DFT results

Crystal, Space group, Theory, Remark, Energy of mixing from BaSrSbCl and BaSrBiCl in the R3m structure [meV/atom]
Ba3Sr3Bi2SbCl3, #8, LDA, doubtful: it includes the strain energy of another functional's geometry, 0.146